First-principles data

Task: estimate the B3LYP-D4/C-PCM result for the first intermediate in the aqueous oxidation of the In-P bond of InCl2(H2O)-PH2 (a cluster model of InP) by H2O2 (3 further explicit waters, etchant at 1 mol/L, multistep oxidation; at this point: with the bond whole and no new group other than water on the metal).
Answer: In(central)–P(leaving) bond length 2.711 Å